Within optB88-vdW//rev-vdW-DF2, the MoO(CH$_3$)Cl$_3$ + H → MoOCl$_3$ + CH$_4$ reaction with all species adsorbed on Mo(321) (remark: this method puts whole depositions too far uphill) is found to have a reaction energy with each species adsorbed separately of -0.17 eV.

Within HSE06 on r2SCAN+rVV10 geometries, wz-Zn$_{0.67}$Mg$_{0.33}$O with 2.08% of the O sites vacant and no compensating defects (σ = 0, Zn$_{32}$Mg$_{16}$O$_{47}$ SQS (one configuration), homogeneous P reversal, wurtzite → h-BN-like → inverted wurtzite) is found to have a calculated energy band gap (at the transition state) of 2.50 eV.

Within r2SCAN on r2SCAN+rVV10 geometries, a surface Si atom (bonded to 2 O and C, and to Cl of the adsorbate; 1.9 Å below the adsorbate-free surface's top heavy atom) beside reacted ZrCl4 (split into Cl3Zr (on O) and Cl (on Si)) on non-crystalline SiO$_2$ carrying 4.1 Si-CH$_3$ terminations per nm² of surface (0.69 nm⁻² coverage) (remark: one small patch, and a learned potential made the glass; other products may be lower) is found to have a ground-state partial charge on Si from Bader analysis of 3.05 e and a final-state Bader charge of Si, including the core-hole charge of 2.75 e.

Al on Ni's site in Ni5Al3 (Cmmm) (site of multiplicity 2 and symmetry mmm, with the a axis shorter than b) was studied in PBEsol + dilute-defect thermodynamics (remark: not checked against measurements), where its apparent defect formation energy at 300 °C, stoichiometric composition equals 0.44 eV, its effective defect formation energy E$_f$,eff from the local Arrhenius slope of concentration at 300 °C, off-stoichiometric with 0.2 at.% excess Al equals 0.00 eV and its effective defect formation energy E$_f$,eff from the local Arrhenius slope of concentration at 300 °C, off-stoichiometric with 0.2 at.% excess Ni equals 0.88 eV.

Al(CH$_3$CH(CH$_2$)CH$_3$)(acac)* decomposition to Al(CH$_3$CH(CH$_2$)CH$_3$)* + acac* over CoAl(110) (Al/Co-terminated) (acac: acetylacetonate) was studied in harmonic transition-state theory on RPBE//rev-vdW-DF2 (remark: the saddle has no imaginary mode on a rigid slab; DFT didn't follow the whole path), where its log10 of the backward rate constant in site⁻¹ s⁻¹ at 300 °C and unit coverages equals 8.7.

The Rh$_{\mathrm{i}}$ defect in monoclinic HfO$_2$ (P2$_1$/c) (total magnetization (μB): 1 for q = 0, 0 for q = -1) was studied in DD-r2SCAN (remark: one charge is never the lowest (negative U); a lower electronic state was found; one vibration describes it poorly; such barriers missed their lab check, and real ones can be far lower), where its classical e⁻ capture barrier (CCD curve crossing, q$_{initial}$ = 0) equals 0.00 eV and its E$_b$ (Marcus), electron capture, q = 0 equals 0.01 eV.

Within r2SCAN-D4//ωB97X-D3(BJ), the gas-phase dissociative ionization e⁻ + Mo(NtBu)2Cl2 → Mo(NtBu)2Cl⁺ + Cl + 2 e⁻ (remark: not checked against measurements) is found to have a minimum energy thermochemically required for the reaction at 0 K of 11.48 eV.

silicon-doped Hf$_{0.5}$Zr$_{0.5}$O$_2$, antipolar orthorhombic phase (Pbca), dopant concentration 6.25% of cation sites (polar-phase (111) in-plane lattice, ε$_∥$ = -2%, this phase in its lowest-energy epitaxial orientation, single quasirandom Hf$_{15}$Zr$_{15}$Si$_2$O$_{64}$ supercell) was studied in LDA (remark: not checked against measurements), where its shortest pseudocubic lattice parameter equals 4.923 angstrom, its second-longest pseudocubic lattice parameter equals 4.978 angstrom and its longest pseudocubic lattice constant equals 5.132 angstrom.

Within r²SCAN, the asymmetric Σ11 CSL [1$\bar{1}$0] tilt boundary joining the (441) and ($\bar{2}$$\bar{2}$5) planes of two fcc iridium grains is found to have a r$_{void}$,max (void center to nearest nucleus) of 2.11 angstrom.

V$_3$B$_2$ (P4/mbm) ((001) single crystal, transport along [100], fully diffuse surface scattering (p = 0)) was studied in r2SCAN + a Boltzmann size-effect model (remark: not checked against measurements; its bulk resistivity comes from a calculation that missed its lab check), where its square-wire resistivity at 295 K and 5 nm linewidth equals 57.3 μΩ·cm, its square-wire resistivity at 295 K and 10 nm linewidth equals 34.3 μΩ·cm and its square-wire resistivity at 295 K and 20 nm linewidth equals 22.6 μΩ·cm.

Within rev-vdW-DF2, the band of the bend of CH bonded to two C and Hf (the 2nd highest in wavenumber of 8 such; one mode per cell) at the reacting site after the step O-H* + Hf(MeCp)2Me(OMe) → O-Hf(MeCp)2(OMe)* + CH4 on hydroxyl-covered (0001) face of alpha-Al$_2$O$_3$ with 15.3 bridged OH groups/nm² (1.4 nm² supercell) (remark: such values missed their lab check in r2SCAN+rVV10; the product may have lower forms) is found to have a harmonic frequency of 1224 1/cm.

Within r2SCAN+rVV10, Co(acac)3 adsorbate on a clean Cu(111) slab (undissociated, 0.67 molecules/nm²) (remark: this method missed its lab check; partly dissociated, with a bond stretched by over 18%) is found to have an adsorption energy, negative when adsorption is favourable of -1.78 eV.

dissociative electron ionisation of an isolated MoH$_2$F$_4$ molecule giving neutral MoH$_2$F$_3$, F⁺ and 2 outgoing electrons was studied in r2SCAN-D4//ωB97X-D3(BJ) (remark: not checked against measurements), where its minimum energy thermochemically required for the reaction at 0 K equals 21.55 eV.

Within ωB97M-V//ωB97X-D3(BJ), the gas-phase dissociative electron attachment e⁻ + Sn(allyl)Me3 → SnMe3 + allyl⁻ (remark: not checked against measurements) is found to have a minimum energy thermochemically required for the reaction at 0 K of 1.86 eV.

Within LDA, AlN (wurtzite), Dy content 16.7% of cation sites (σ = 0, Al$_{40}$Dy$_8$N$_{48}$ SQS (one configuration), homogeneous P reversal, wurtzite → h-BN-like → inverted wurtzite) (remark: the same calculation in r2SCAN+rVV10 missed its lab check; real films switch at far lower fields) is found to have an intrinsic E$_c$ from the steepest slope of the path (forward) of 24.4 MV/cm and a backward intrinsic coercive field (maximum-slope estimate from the switching path) of 24.1 MV/cm.

A free-standing 2.99 nm thick (0001) film of Ru (P63/mmc) (14 atomic layers, with 7.9 O atoms/nm² adsorbed in an ordered layer on the top face, 300 K, current along [1-100]) was studied in r²SCAN (remark: not checked against measurements; a slightly lower magnetic state may exist), where its Sharvin conductance per unit width with E$_F$ shifted by -0.2 eV equals 51.0 G₀/nm, its Sharvin conductance per unit width with E$_F$ shifted by -0.1 eV equals 50.3 G₀/nm, its Sharvin conductance per unit width with E$_F$ shifted by +0.1 eV equals 51.9 G₀/nm and its Sharvin conductance per unit width with E$_F$ shifted by +0.2 eV equals 52.5 G₀/nm.